Computed values

Task: estimate the PET-OMAD-S (machine-learned potential) result for rhombohedral BiGa4P3 (R3m) (remark: without LO-TO splitting).
Answer: highest phonon wavenumber at q = 0 (without LO–TO splitting) 358 1/cm

Q: What does MACE-MPA-0 (machine-learned potential) give for cubic Al4NbZr (F-43m)?
A: The bulk elastic modulus is 152 GPa.

Task: estimate the HSE06 result for hexagonal B6HfV2 (P6/mmm).
Answer: C33 480.3 GPa, C44 236.8 GPa, Voigt-Reuss-Hill Poisson ratio ν_VRH 0.164, longitudinal wave speed cL in a polycrystal 9.035 km s⁻¹, isotropic aggregate VS 5.727 km s⁻¹ and θD from elastic constants 921.6 K

Q: What does r2SCAN give for monoclinic O7Sn2Ti2 (C2/m)?
A: The hole conductivity effective mass (directional harmonic mean) is 0.416 m_0, the G_VRH is 44.14 GPa, the Hill-averaged Young's modulus is 116.5 GPa, the Voigt-Reuss-Hill Poisson ratio ν_VRH is 0.320 and the longitudinal wave speed cL in a polycrystal is 5.964 km s⁻¹.